First-principles data

PET-MAD-S 1.6 (machine-learned potential) predicts that AgAu$_3$Hg$_4$Se$_4$ (P$\bar{1}$) has a highest zone-centre vibration of the computed cell of 225.7 cm⁻¹.
PET-OMAD-S (machine-learned potential) gives a neutral Mo-site vacancy (next to 2 Mo and 6 V) in V$_3$Mo$_5$ (Im$\bar{3}$m) (32-atom host supercell, Mo-rich regime) a defect formation energy of 3.3 eV.